Compound & Symmetry & Case & Method & Remark & Binding energy E$_{b}$ of the defect pair (negative for attraction) [eV] \\
\hline
monoclinic Zn$_{2}$Pt$_{4}$Sc$_{7}$Zr & Cm, no. 8 & middle pair & HSE & doubtful: it includes the strain energy of another functional's geometry & -0.202 \\
trigonal Ta$_{6}$S$_{11}$Br & P31m, no. 157 & close pair & r²SCAN+D3(BJ) & doubtful: the cells may differ in a second way, such as a distortion that only some of them made, so their differences needn't come from the stated change & 0.101 \\
ZrAl8B18 & R-3m & far pair & MACE-MPA-0 (machine-learned potential) & - & 0.163 \\
W3AgRh8 & P-1 & middle pair & r²SCAN+SOC & doubtful: it includes the strain energy of another functional's geometry & -0.104 \\